Simulation summary

Cu₂ZnGeS₃Te (P1) was studied in PET-OMat-S+D3(BJ) (machine-learned potential), where its volume equals 20.1 Å³/atom.